According to r2SCAN, Ga1 Rh1 (space group P2₁3) has an interband imaginary permittivity ε″ at 0.5 eV of 80, an interband imaginary permittivity ε″ at 0.75 eV of 30, an interband imaginary permittivity ε″ at 1 eV of 32, an interband imaginary permittivity ε″ at 1.25 eV of 27, an interband imaginary permittivity ε″ at 1.5 eV of 35 and an interband imaginary permittivity ε″ at 2 eV of 24.